Computed values

Task: estimate the phonons at Γ and the response to a field (r2SCAN+rVV10) result for AlInCu₂Te₄ in I-4.
Answer: static relative permittivity supplied to AMSET 11.7 and effective phonon energy for polar optical scattering 23 meV

Task: estimate the r2SCAN+rVV10 result for Bi₄O₄Se₃ in Amm2.
Answer: magnetic moment 0.0 μB per atom